Simulation summary

Q: What does r2SCAN meta-GGA give for ordered RuGe<sub>0.2</sub>Si<sub>0.8</sub> (#123)?
A: The occupation n_4d per Ru atom is 7.6, the DOS-weighted average of E − E<sub>F</sub> over occupied Ru 4d states is -3.56 eV, the occupation n_4s per Ge atom is 1.3, the DOS-weighted average of E − E<sub>F</sub> over occupied Ge 4s states is -10.21 eV, the occupation n_4p per Ge atom is 2.5 and the DOS-weighted average of E − E<sub>F</sub> over occupied Ge 4p states is -5.52 eV.

Q: What does r2SCAN meta-GGA give for CrPd<sub>2</sub>Pt (#119)?
A: The Cr 3d partial density of states at the Fermi level per eV per Cr atom is 1.07, the Pd 4d partial density of states at the Fermi level per eV per Pd atom is 0.66 and the Pt 5d partial density of states at the Fermi level per eV per Pt atom is 0.84.

Q: What does r2SCAN+U give for MgCo4O8 (C2/m)?
A: The computed logarithmic volume derivative of the minimum direct bandgap is 1.68 eV, the slope of ln(magnetic moment) vs. ln(volume) is 1.34 and the bulk modulus B is 100 GPa.

Q: What does r2SCAN meta-GGA give for HfCuSi (#139)?
A: The Hf 5d partial density of states at the Fermi level per eV per Hf atom is 0.51, the Cu 3d partial density of states at the Fermi level per eV per Cu atom is 0.093 and the Si 3p partial density of states at the Fermi level per eV per Si atom is 0.13.